Calculated properties

Ge2HfNiPd2 (P-4m2); PET-OMat-S (machine-learned potential); lowest optical phonon at the zone centre (negative if imaginary): 43.58 cm⁻¹